Simulation summary

formula  method  remark  trap level Et − Ev (+/0) [eV]  trap depth Ec − Et (+/0) [eV]  (+1/0) charge transition level relative to the vacuum level [eV]  trap level Et − Ev (0/−) [eV]  trap depth Ec − Et (0/−) [eV]  (0/-1) charge transition level relative to the vacuum level [eV]
K adatom on free-standing monolayer black phosphorus  HSE06 hybrid DFT  depends on the cell's size; such values missed their lab check  1.09  0.50  -4.37  1.81  -0.22  -3.65